First-principles data

r²SCAN+rVV10 predicts that Na2CuAs (space group Cmcm) has a formation energy of -0.46 eV per atom.